When the cesium lead tin iodide Cs2PbSnI6 [P4/m] (ε_biax = -3% in the (001) plane, all other strains zero) is calculated with PBEsol, the energy relative to the unstrained cell is 11.27 meV/atom and the mean in-plane stress, positive in tension is -1.391 GPa. When the hafnium chloride HfCl4 [P2/c] (strained +4.5% in shear between [010] and [001]) is calculated with LDA, the energy relative to the unstrained cell is 2.131 meV/atom and the shear stress is 0.625 GPa. We ran r2SCAN+D4 on zinc-blende InAs (-1% isotropic strain within the (001) plane) and found that its energy relative to the unstrained cell is 1.498 meV/atom and its mean in-plane stress, positive in tension is -0.825 GPa. When intermetallic CoNiAl [Cm] (-2% isotropic strain within the (001) plane) is calculated with PET-OMat-S (machine-learned potential), the energy relative to the unstrained cell is 7.966 meV/atom and the mean in-plane stress, positive in tension is -5.692 GPa. We ran PBE on Ti2Pt2SiGe [P-4m2] (-3.6% [100] uniaxial strain, lateral dimensions fixed) and found that its energy relative to the unstrained cell is 19.46 meV/atom and its uniaxial stress, positive in tension is -10.04 GPa. When Al2PAs [P3m1] (+1.2% shear strain between [0001] and [1-100]) is calculated with GFN1-xTB (tight binding), the energy relative to the unstrained cell is 0.253 meV/atom and the shear stress is 0.313 GPa. We ran revPBE on RbAuO2 [Cmcm] (+1.6% biaxial strain in the (001) plane) and found that its energy relative to the unstrained cell is 1.867 meV/atom and its mean in-plane stress, positive in tension is 0.720 GPa. We ran EAM (force field) on TiTaCu6 [Pmm2] (+1.2% shear strain between [100] and [001]) (remark: doubtful: it relaxed to a cell whose proportions differ from the given one's by over 8%) and found that its energy relative to the unstrained cell is 0.169 meV/atom and its shear stress is 0.349 GPa. When PbSiGe2 [P-4m2] (-1.2% uniaxial strain along [100]) is calculated with PET-OMat-S (machine-learned potential), the energy relative to the unstrained cell is 0.814 meV/atom and the uniaxial stress, positive in tension is -0.743 GPa. We ran MACE-MPA-0 (machine-learned potential) on intermetallic NdLa [R-3m] (+1.5% isotropic strain within the (0001) plane) and found that its energy relative to the unstrained cell is 3.374 meV/atom and its mean in-plane stress, positive in tension is 0.973 GPa. When bunsenite (NiO) (ε_biax = +2.4% in the (001) plane, all other strains zero) is calculated with MACE-MPA-0 (machine-learned potential) (remark: not the ground state), the energy relative to the unstrained cell is 15.89 meV/atom and the mean in-plane stress, positive in tension is 10.65 GPa. When the cesium rubidium chloride Cs3RbCl4 [Cmmm] (+2% [010] uniaxial strain, lateral dimensions fixed) is calculated with PBE, the energy relative to the unstrained cell is 0.800 meV/atom and the uniaxial stress, positive in tension is 0.662 GPa. We ran MACE-MPA-0 (machine-learned potential) on the hafnium niobium carbide Hf3Nb3C5 [Cm] (-1% isotropic strain within the (100) plane) and found that its energy relative to the unstrained cell is 3.862 meV/atom and its mean in-plane stress, positive in tension is -4.864 GPa. We ran PBE on BaSrScNbO6 [P4/nmm] (under uniaxial strain of -1.2% in the [110] direction) and found that its energy relative to the unstrained cell is 1.794 meV/atom and its uniaxial stress, positive in tension is -3.279 GPa. We ran PBEsol on the scandium gallium aluminum nitride Sc3GaAlN5 [I4mm] (+0.75% isotropic strain within the (001) plane) and found that its energy relative to the unstrained cell is 1.379 meV/atom and its mean in-plane stress, positive in tension is 2.979 GPa. When Cd2Hg2SeTe3 [R3m] (ε_biax = +1.5% in the (0001) plane, all other strains zero) is calculated with PET-MAD-S 1.6+D3(BJ) (machine-learned potential), the energy relative to the unstrained cell is 4.299 meV/atom and the mean in-plane stress, positive in tension is 1.331 GPa.